SCAN+rVV10 predicts that a Ni-for-Al substitution (site 1 of 2) in D022 niobium trialuminide (1/27 substitution) has a density of electronic states g(E) within roughly 0.4 eV on either side of the Fermi level of 0.344 states/eV per atom.

GGA-PBEsol gives a neutral Pd vacancy (site 4 of 4) in intermetallic Hf$_{2}$ZrPd$_{9}$ (P4/mmm) (periodic cell with 24 atoms) (remark: doubtful: the average over energy may be far from the value at the Fermi level itself, and can even change the other way) a density of electronic states g(E) within roughly 0.4 eV on either side of the Fermi level of 0.439 states/eV per atom.

r²SCAN+rVV10 predicts that a W-for-Hf substitution (site 1 of 3) in hafnium vanadium nitride Hf$_{3}$VN$_{4}$ (R-3m) (doped with 5.56% tungsten) has a density of electronic states g(E) within roughly 0.4 eV on either side of the Fermi level of 0.385 states/eV per atom.

BEEF-vdW gives the zirconium rhenium sulfide ZrReS$_{4}$ (C2/m) a density of electronic states g(E) within roughly 0.4 eV on either side of the Fermi level of 0.434 states/eV per atom.

HISS predicts that an Al-for-Sn substitution in intermetallic La$_{9}$ScSn$_{2}$ (P4/mmm) (1/4 substitution) has a density of electronic states g(E) within roughly 0.4 eV on either side of the Fermi level of 1.046 states/eV per atom.

GGA-PBEsol predicts that intermetallic MgRh$_{2}$Ga$_{4}$ (P4$_{2}$/mnm) has a density of electronic states g(E) within roughly 0.4 eV on either side of the Fermi level of 0.384 states/eV per atom.

HSE12s gives intermetallic PtAg$_{5}$ (P-6m2) (remark: doubtful) a density of electronic states g(E) within roughly 0.4 eV on either side of the Fermi level of 0.286 states/eV per atom.

GGA-PBEsol gives UTi2O6 (C2/m) (remark: doubtful) a density of electronic states g(E) within roughly 0.4 eV on either side of the Fermi level of 0.784 states/eV per atom and a DOS spin polarization near E$_{F}$ of 78.08 %.

HSE06 hybrid DFT predicts that intermetallic La$_{5}$AuSn$_{2}$ (Pbam) has a density of electronic states g(E) within roughly 0.4 eV on either side of the Fermi level of 0.679 states/eV per atom.

r²SCAN+rVV10 predicts that a neutral Au vacancy in IrAu2Zn5 (C2/m) (32-atom cell) has a density of electronic states g(E) within roughly 0.4 eV on either side of the Fermi level of 0.276 states/eV per atom.

GGA-PBEsol gives CaCu5-type YFe$_{5}$ (P6/mmm) a density of electronic states g(E) within roughly 0.4 eV on either side of the Fermi level of 0.987 states/eV per atom, a DOS spin polarization near E$_{F}$ of 0.87 % and a maximum site-projected spin moment of 2.006 Bohr magnetons.

optB88-vdW predicts that an As-for-N substitution (site 1 of 2) in hexagonal dichromium nitride (doped with 16.7% arsenic) has a density of electronic states g(E) within roughly 0.4 eV on either side of the Fermi level of 1.020 states/eV per atom.

r²SCAN-L gives a neutral Se vacancy (next to 6 Sc) in ScSbSeTe$_{2}$ (C2/m) (periodic cell with 30 atoms) a density of electronic states g(E) within roughly 0.4 eV on either side of the Fermi level of 0.269 states/eV per atom.

GGA-PBEsol gives a neutral Ti vacancy (site 1 of 2) in ordered Hf$_{0.2}$Ti$_{0.8}$C (C2/m) (periodic cell with 30 atoms) a density of electronic states g(E) within roughly 0.4 eV on either side of the Fermi level of 0.277 states/eV per atom.

LAK predicts that intermetallic TiFe$_{4}$Au (F-43m) (remark: doubtful) has a density of electronic states g(E) within roughly 0.4 eV on either side of the Fermi level of 0.631 states/eV per atom, a DOS spin polarization near E$_{F}$ of -43.04 % and a maximum site-projected spin moment of 2.729 Bohr magnetons.

r2SCAN meta-GGA gives the hafnium chromium silicide HfCrSi (Pnma) a density of electronic states g(E) within roughly 0.4 eV on either side of the Fermi level of 0.565 states/eV per atom.

r²SCAN+D3(BJ)-ATM predicts that an Au-for-Zn substitution (next to 4 Sc, 3 Zn and 4 Zr) in intermetallic Sc$_{2}$Zr$_{3}$Zn$_{2}$ (R3m) (1/8 substitution) (remark: doubtful: the average over energy may be far from the value at the Fermi level itself, and can even change the other way) has a density of electronic states g(E) within roughly 0.4 eV on either side of the Fermi level of 0.660 states/eV per atom.

r²SCAN+SOC gives a neutral Sr vacancy (next to 4 Ag and 3 Ga) in intermetallic Sr$_{2}$AgGa (P2$_{1}$/m) (periodic cell with 32 atoms) a density of electronic states g(E) within roughly 0.4 eV on either side of the Fermi level of 0.683 states/eV per atom.

HSE06 hybrid DFT predicts that Al substituting for Mg in MgYIn (P31m) (1 in 9) has a density of electronic states g(E) within roughly 0.4 eV on either side of the Fermi level of 0.323 states/eV per atom.

HSE06 hybrid DFT gives a Fe-for-Cu substitution in L12 PtCu$_{3}$ (1/24 substitution) a density of electronic states g(E) within roughly 0.4 eV on either side of the Fermi level of 0.229 states/eV per atom, a DOS spin polarization near E$_{F}$ of -12.53 %, a M$_{tot}$ per cell of 4.437 Bohr magnetons and a maximum site-projected spin moment of 3.793 Bohr magnetons.

GGA-PBEsol gives a neutral N vacancy in ordered Sc$_{3.5}$Ga$_{1.5}$N (Cmmm) (periodic cell with 24 atoms) a density of electronic states g(E) within roughly 0.4 eV on either side of the Fermi level of 0.660 states/eV per atom.

BEEF-vdW predicts that a Ta-for-Ti substitution (next to 12 Co and 4 Ti) in intermetallic Ti$_{3}$NbCo$_{8}$ (Cm) (1/9 substitution) (remark: doubtful: the cells may differ in a second way, such as a distortion that only some of them made, so their differences needn't come from the stated change) has a density of electronic states g(E) within roughly 0.4 eV on either side of the Fermi level of 1.393 states/eV per atom.

GGA-PBEsol predicts that a Si-for-Sn substitution (next to 3 Au and 1 Sb) in gold tin antimonide Au$_{2}$Sn$_{2}$Sb (Cmc2$_{1}$) (1/12 substitution) has a density of electronic states g(E) within roughly 0.4 eV on either side of the Fermi level of 0.386 states/eV per atom.

rVV10 predicts that a neutral Se vacancy (site 2 of 3) in Hf2Se3Te (C2/m) (24-atom cell) has a density of electronic states g(E) within roughly 0.4 eV on either side of the Fermi level of 0.373 states/eV per atom.